First-principles data

Within vdW-DF-cx, Y2CoWO6 (yttrium cobalt tungsten oxide) (R-3, No. 148) is found to have a total magnetic moment per atom of 0.19 Bohr magnetons per atom.

Sc4PSeS2 (Cmmm) was studied in r²SCAN, where its average DOS within approximately ±0.4 eV of the Fermi level equals 0.450 states/eV per atom and its configurational energy (P2/m ordering taken as zero) equals -10.99 meV atom⁻¹.

intermetallic BaLiBi (P6_3/mmc, No. 194) was studied in PBEsol+D3, where its hole effective mass (harmonic mean over directions) equals 0.106 m_0.

Within PBEsol, intermetallic TaWFe2Co8 (P-4m2, No. 115) is found to have a V/N of 11.4 Å3/atom.